1. Li2TaVO6 in #83: BLYP+U calculated bandgap energy 0.97 eV
2. In3Ga3WO12 in #146, -2% biaxial strain in the (0001) plane: GGA-PBE atomic volume 11.6 Å^3/atom